Calculated properties

LDA run on NbRuCo2 (space group P4/mmm, no. 123) finished: mean density of states in a window of roughly ±0.2 eV centred on EF = 1.010 states/eV per atom, average vF = 3.348 10⁵ m/s
BLYP run on ordered Si0.5Ge0.5 (space group P-3m1, no. 164), +2.4% biaxial strain in (11-20), no Poisson relaxation finished: elastic strain energy = 11.80 meV per atom, ⟨σ∥⟩ (tension positive) = 3.253 GPa
MEAM (force field) run on Ni3Al4 (space group C2/m, no. 12), [010] axis strained uniaxially by +0.5% (remark: doubtful: it relaxed to a cell whose proportions differ from the given one's by over 8%) finished: elastic strain energy = 0.131 meV per atom, uniaxial stress (tension positive) = 0.603 GPa
r2SCAN run on Cr3GaO (space group Pm-3m, no. 221) (remark: without LO-TO splitting) finished: highest Γ-point phonon frequency = 552 cm^-1
PBE+U run on Li2TaSbO6 (space group C2/m, no. 12) finished: theoretical VBM–CBM gap = 3.10 eV
LDA run on ordered InTe0.5Se0.5 (space group R3m, no. 160) finished: ΔEf = -0.36 eV atom⁻¹
PET-OMat-S (machine-learned potential) run on CSi7 (space group Cm, no. 8), biaxially strained by +0.75% in the (001) plane finished: elastic strain energy = 1.277 meV per atom, ⟨σ∥⟩ (tension positive) = 1.520 GPa
PBEsol run on rock salt SrTe (space group Fm-3m, no. 225) finished: total (electronic + ionic) dielectric constant = 11.5
r2SCAN+rVV10 run on VAsO5 (space group Pmn21, no. 31) finished: theoretical lowest direct bandgap = 2.038 eV
PBE run on Rb2CdHfSe4 (space group P-6m2, no. 187), +1.5% biaxial strain in (0001), no Poisson relaxation finished: elastic strain energy = 3.178 meV per atom, ⟨σ∥⟩ (tension positive) = 0.954 GPa
RPBE run on AlW3 (space group Fm-3m, no. 225) finished: density of states at the Fermi level = 0.870 states/eV per atom
PBE run on Cs2AgSbI6 (space group P4/mmm), -2.25% uniaxial strain along [110] finished: a-axis length = 6.025 angstrom, lattice parameter c = 12.49 angstrom, density = 4.606 g/cm³, average distance from each atom to its closest neighbor = 3.217 angstrom, shortest bond length from Cs to its first coordination sphere = 4.024 angstrom, longest Cs–X distance (X = first-shell neighbor) = 4.369 angstrom